DFT results

[rev-vdW-DF2//r²SCAN+rVV10] hydroxylated m-HfO2(-111), OH_t = 2.3 nm⁻² and OH_br = 2.3 nm⁻² (t = terminal, br = bridging), reaction O-H* + Zr(NMe2)4 → O-Zr(NMe2)3* + HNMe2 (first ligand exchange), surface supercell of 1.31 nm² (remark: r2SCAN+rVV10 missed its lab check on barriers; includes a rearrangement after desorption): max(Ej − Ei) over all states i and later states j of the reaction path, including the desorbed state = 0.03 eV
[transition-state theory on RPBE//r²SCAN+rVV10] biaxially strained (−1.5%) clean Si(001)-(2×1), reaction SiH2Cl2(g) → SiH2Cl* + Cl* (dissociative adsorption; the two halves go to the two atoms of one dimer) at whichever two nearby dimer atoms give the lowest path (bare Si and bare Si), surface supercell of 2.29 nm² (remark: r2SCAN+rVV10 missed its lab check on barriers): log₁₀ of the rate of crossing the barrier from the gas, per free site, in s⁻¹, at p = 1 Torr and T = 400 °C = -1.4, log₁₀ of the rate of crossing the barrier from the gas, per free site, in s⁻¹, at p = 1 Torr and T = 600 °C = -0.8, log₁₀ of the rate of crossing the barrier from the gas, per free site, in s⁻¹, at p = 1 Torr and T = 800 °C = -0.3, log₁₀ of the rate of crossing the barrier from the gas, per free site, in s⁻¹, at p = 1 Torr and T = 1000 °C = 0.0